Simulation summary

Calculations on the reaction Si2H6(g) → Si2H5* + H* (dissociative adsorption) at the two atoms of one dimer (bare Si and bare Si) on clean Si(001)-(2×1) modelled with a four-dimer supercell (A = 1.18 nm² per surface cell) with r2SCAN+rVV10 yield a transition-state interatomic distance of the Si–Si bond made in the reaction of 2.91 Å, a TS distance between the H and Si atoms that become bonded of 1.62 Å, a R(Si-H) in the transition-state geometry, bond broken of 1.69 Å and a lower-bound estimate of the transition structure's imaginary frequency of 139 cm^-1.